Calculated properties

Within TM, Mg3RuPd2Pb3 (#189) (fixed Mg3RuPd2Sn3 cell) is found to have a DOS near EF (about ±0.2 eV) of 0.469 states/eV per atom.
SrCaZnS3 (#63) was studied in HLE16, where its hole effective mass mh* harmonically averaged over directions equals 1.139 m_e.
Within PBEsol, Ca2WSeO8 (#13) (uniaxial [100] strain of +1.5%) is found to have a mean atomic volume of 12.7 Å^3/atom.
Within MACE-MPA-0 (machine-learned potential), In3Ga2Sb2As3 (Cm) is found to have a G_VRH of 21.77 GPa, a Hill-averaged Young's modulus of 56.65 GPa, a VRH Poisson's ratio of 0.301, a Vickers hardness HV from an empirical formula of 3.288 GPa, a polycrystalline longitudinal sound velocity of 3.786 km s⁻¹ and a speed of sound (shear waves, polycrystal) of 2.021 km s⁻¹.
Within r2SCAN, Zr3VAu2 (Cm) is found to have a ΔHf of -0.26 eV per atom.
When Kr (solid, Fm-3m) is measured, the band gap is 11.6 eV (single crystal). krypton (#225) was studied in rVV10, where its calculated direct band gap equals 6.760 eV.
Within r2SCAN, Ba5Hf4O13 (#139) is found to have a density of 8.024 g/cm^3, a mean nearest-neighbour (NN) spacing of 2.248 Å, a length of lattice vector a of 4.162 Å, a c of 38.43 Å and a mean first-shell distance ⟨R⟩ for the O site of 2.082 Å.
When unstrained Ga2O3 (α, corundum, R-3c) is measured, the band gap is 5.1 eV. Within HLE17, corundum-type gallia (+2.25% shear, axes [0001] and [11-20]) is found to have a calculated electronic band gap of 3.44 eV.
Zr5S4 (#87) (P = 5 GPa) was studied in r2SCAN, where its calculated electronic band gap equals 0.00 eV.
Ga2TiO5 (#63) was studied in r2SCAN, where its mean atomic volume equals 11.2 Å^3/atom.
ordered Sr0.5Ca0.5S2 (#12) was studied in r2SCAN, where its ΔHf equals -1.52 eV per atom.
Ni6CuAgAl4 (I4/mmm) was studied in HSEsol, where its DOS near EF (about ±0.4 eV) equals 0.317 states/eV per atom.
Within HSE06, Nb5Au (C2/m) is found to have a calculated electronic band gap of 0.00 eV.
Within PBEsol, ordered BaIn2.5Al1.5 (#115) (P = 2 GPa) is found to have a DOS near EF (about ±0.2 eV) of 0.258 states/eV per atom.
ZrCo4Al5 (#123) was studied in MACE-MPA-0 (machine-learned potential), where its ΔHf equals -0.57 eV per atom.
LaPtAs (#109) was studied in HSE06, where its ΔHf equals -1.51 eV per atom.